tetragonal TiSi3Se4S4 (space group P-4) | vdW-DF-cx | ρ: 3.34 g/cm^3 | decomposition energy ΔEd (compound minus competing phases): 107 meV per atom